Calculated properties

According to PET-MAD-S 1.6 (machine-learned potential), the (11-20) surface plane of moncheite (platinum ditelluride) (4.1 Å thick film) has a surface formation energy of 0.6 J/m².